{"formula": "AlZn2SbSO5", "sg": "P1", "xc": "r²SCAN+D3(BJ)", "theoretical minimum vertical band gap [eV]": 1.631}